formula, case, functional, remark, ΔE(free molecule + empty glass → pre-reaction complex) [eV]
hydrogenated amorphous silicon carbonitride (SiCN:H) with 39% H (modelled as Si36N22C28H54), "reaction Si-N + H2 → Si-H + H-N of one molecule with one Si-N bond, at one 1.75 Å bond picked for a low transition state, with the attacked Si bonded to 2 N and 2 C, and the leaving N to 1 H and 2 Si at angles of 108° and 115° to the bond", r2SCAN on r2SCAN+rVV10 geometries, not checked against measurements; the glass is a bond-switching model, -0.02